HSE06 hybrid DFT predicts that P on Si's site with added H near the interface of nitrided SiO2 on the polar faces of 4H-SiC (3.3 Å into the 4H-SiC from interface 1, the Si face, (0001), of 4H-SiC against nitrided SiO2) (remark: one site in one model; shallow levels aren't counted; the passivant doesn't stay bonded at the defect; its depth differs with its charge) has a stable charge state in the p-type limit (E_F at the top of the 4H-SiC valence band) of 2 e and a stable charge state at the CBM of 4H-SiC of 0.00 e.